Calculated properties

Q: What does SCAN0 give for a tantalum-for-magnesium substitution in magnesium carbodiimide (R-3m) (on 1 of 16 sublattice sites)?
A: The computed widest gap near the Fermi level is 3.136 eV, the computed gap between filled and empty levels is 2.651 eV, the net spin moment of the cell is 3 μB and the largest spin moment on one atom is 1.909 μB.

Task: estimate the HSE06+D3(BJ) result for a neutral selenium antisite on the tin site (site 1 of 4) in ZrSn4S7Se3 (P3m1) (45-site supercell).
Answer: computed widest gap near the Fermi level 1.269 eV and computed gap between filled and empty levels 1.269 eV

Task: estimate the PBEsol result for a vanadium-for-titanium substitution in TiTa4Mo5 (P4/mmm) (on 1 of 4 sublattice sites).
Answer: density of states within about 0.4 eV of the Fermi level 0.879 states/eV per atom

Task: estimate the HSE06 result for a strontium-for-potassium substitution in potassium carbodiimide (C2/m) (on 1 of 14 sublattice sites) (remark: doubtful: the cell isn't fully relaxed).
Answer: substitution energy 0.98 eV

Task: estimate the HSE06 result for RhAsS (0 0 1) (P2_13) (14.4 Å thick layer).
Answer: ionization potential 5.42 eV

Q: What does r²SCAN+SOC give for Zr6SiSb2 (10-10) (P-62m) (6.5 Å thick layer) (remark: doubtful: it includes the strain energy of another functional's geometry)?
A: The surface energy is 1.54 J/m².

Task: estimate the HSE06+D3(BJ) result for Ga2Te4Se (C2/m).
Answer: energy of formation -0.25 eV per atom

Q: What does PBEsol give for a neutral sulfur vacancy (site 2 of 3) in TiSn3S7Se (R3m) (24-atom cell, chemical potentials of the pure elements)?
A: The defect formation energy is 1.01 eV.

Q: What does HSE06 give for a neutral phosphorus antisite on the ruthenium site (4-fold site) in ZrRu6P4 (P-6m2) (33-site supercell)?
A: The density of states within about 0.4 eV of the Fermi level is 0.243 states/eV per atom.

Q: What does PBEsol give for potassium chromium disulfide (11-20) (P-3m1) (3.6 Å thick layer)?
A: The largest spin moment on one atom is 2.630 μB.

Q: What does MS2 give for Sr2SiGeS6 (Fm-3m)?
A: The density of states within about 0.4 eV of the Fermi level is 0.473 states/eV per atom.

Task: estimate the HSE06 result for the (10-10) surface of Cs2InBiI6 (R-3) (7.7 Å film).
Answer: computed band gap 2.21 eV

Task: estimate the r2SCAN result for PtNiCu2Al6 (0 1 0) (Cm) (6.2 Å thick layer).
Answer: density of states within about 0.2 eV of the Fermi level 0.373 states/eV per atom

Q: What does HLE17 give for Sr2Ag3InGa4 (P-4m2)?
A: The density of states within about 0.4 eV of the Fermi level is 0.487 states/eV per atom.

Task: estimate the PBEsol result for CsSmS2 (P6_3/mmc).
Answer: energy of formation -1.72 eV per atom

Q: What does WC give for Ge substituting for Sb (site 2 of 4) in a sheet of In2Sb4Se4Te5 (1 in 8) (remark: doubtful: the cells may differ in a second way, such as a distortion that only some of them made, so their differences needn't come from the stated change)?
A: The work function is 5.06 eV.

Q: What does r2SCAN give for a neutral barium vacancy in ordered Ba0.5Sr0.5Te (P4/mmm) (32-site supercell)?
A: The mean outward shift of the defect site's first shell of neighbours is -0.001 Å and the largest shift of a host atom is 0.042 Å.

Q: What does PET-OMat-S (machine-learned potential) give for MoNiP (Pnma)?
A: The energy of formation is -0.55 eV per atom.

Q: What does PBEsol give for Ta4InSnC2 (Amm2)?
A: The volume is 15.3 Å³ per atom.

Task: estimate the vdW-DF-C09 result for Mg2Cd4TeSe5 (P1) (remark: doubtful: it includes the strain energy of another functional's geometry).
Answer: energy of mixing from MgCd2Te3 and MgCd2Se3 in the Cc structure 10.71 meV/atom

Q: What does HSE06 give for a silver-for-nickel substitution (next to 4 Ni and 8 Pt) in NiPt (C2/m) (on 1 of 16 sublattice sites) (remark: doubtful: it includes the strain energy of another functional's geometry)?
A: The substitution energy is 0.12 eV.

Task: estimate the LDA+U result for BaMnPtO6 (11-20) (P312) (5.1 Å thick layer).
Answer: largest spin moment on one atom 1.968 μB

Q: What does r²SCAN+rVV10 give for an iron-for-gallium substitution in chalcopyrite copper gallium disulfide (on 1 of 8 sublattice sites)?
A: The substitution energy is 0.90 eV.

Task: estimate the MVS result for an antimony-for-zinc substitution (next to 4 S) in Zn3S2Se (P31m) (x_Sb = 5.56%).
Answer: net spin moment of the cell 0.997 μB and largest spin moment on one atom 0.317 μB

Task: estimate the TM result for Heusler ScNi2Ga.
Answer: density of states within about 0.4 eV of the Fermi level 0.662 states/eV per atom

Q: What does MACE-MPA-0 (machine-learned potential) give for CoRhNi4Si6 (I4/mmm) (remark: doubtful: the cell and its end members may not have kept one structure)?
A: The energy of mixing from CoNi2Si3 and RhNi2Si3 in the P4/mmm structure is 14.85 meV/atom.

Q: What does HSE06 give for a sodium-for-indium substitution in hexagonal InGaO3 (on 1 of 6 sublattice sites) (remark: doubtful: the step to a band edge, which was taken from another method's bands, may not hold here)?
A: The computed gap between filled and empty levels is 0.000 eV.

Task: estimate the r2SCAN result for ZrTi3V2Si6 (Pm).
Answer: density of states within about 0.4 eV of the Fermi level 0.609 states/eV per atom

Task: estimate the PBEsol+U result for Sr3HfFeRuO9 (P3m1).
Answer: density of states within about 0.4 eV of the Fermi level 0.463 states/eV per atom, spin polarisation near the Fermi level 14.19 % and largest spin moment on one atom 4.204 μB

Q: What does SCAN give for a neutral chlorine vacancy in Sb3O4Cl (P2/c) (32-atom cell, chemical potentials of the pure elements) (remark: doubtful: it includes the strain energy of another functional's geometry)?
A: The defect formation energy is 3.42 eV.

Task: estimate the HSE06 result for Ag3Al (11-20) (P-6m2) (5.8 Å thick layer) (remark: doubtful).
Answer: density of states within about 0.2 eV of the Fermi level 0.271 states/eV per atom

Task: estimate the vdW-DF3-opt2 result for Sr2Ca2SbBiO (1 0 0) (I4mm) (4.8 Å thick layer).
Answer: electron affinity 2.87 eV